DFT results

| Compound | Space group | Theory | Result |
|---|---|---|---|
| Sr₂Ca₅Sn₃N₂ (strontium calcium tin nitride) | Cmmm, no. 65 | r2SCAN | minimum Ca–N interatomic distance 2.25 Å; minimum Sr–N interatomic distance 2.60 Å; dNN(Sn–Sn) 3.11 Å; minimum Sr–Sn interatomic distance 3.40 Å |
| Y3Rh4Zn | R-3m | r2SCAN | minimum Y–Rh interatomic distance 2.70 Å; minimum Rh–Zn interatomic distance 2.79 Å |
| V-Al compound VAl₁₂ | Im-3, no. 204 | r2SCAN | minimum V–Al interatomic distance 2.70 Å |
| CsHgI (cesium mercury iodide) | P-3m1, no. 164 | r2SCAN+rVV10 | dNN(Hg–Hg) 3.29 Å; minimum Cs–I interatomic distance 3.74 Å |
| UCu₂P₂ (uranium copper phosphide) | P-3m1, no. 164 | r2SCAN | minimum Cu–P interatomic distance 2.36 Å; minimum U–P interatomic distance 2.80 Å |
| Zr-Ir-Zn compound ZrIrZn₁₁ | C2/m, no. 12 | r2SCAN | dNN(Zn–Zn) 2.52 Å; minimum Ir–Zn interatomic distance 2.53 Å; minimum Zr–Zn interatomic distance 3.04 Å |
| Ti4CoIr3 | I4/mmm | r2SCAN | minimum Ti–Ir interatomic distance 2.61 Å; minimum Ti–Co interatomic distance 2.65 Å |
| Y2In3SnTe6 | C2/m | r2SCAN+rVV10 | minimum Y–Te interatomic distance 3.07 Å; minimum Sn–Te interatomic distance 3.17 Å; minimum In–Te interatomic distance 3.19 Å |